First-principles data

TiN in Fm-3m, in tension along [100], other stresses relaxed; PBEsol (remark: not checked against measurements; in r2SCAN an instability sets in before the peak); engineering tensile strain at the peak stress: 15 %
WSi2 in I4/mmm, C11b structure, in tension along [100], other stresses relaxed; PBEsol (remark: not checked against measurements; in r2SCAN an instability sets in before the peak); engineering tensile strain at the peak stress: 14.2 %
Ir in Fm-3m, in tension along [210], other stresses relaxed; PBEsol (remark: not checked against measurements; in r2SCAN an instability sets in before the peak); engineering tensile strain at the peak stress: 10 %
BN in F-43m, in tension along [111], other stresses relaxed; r2SCAN (remark: not checked against measurements); engineering tensile strain at the peak stress: 9.5 %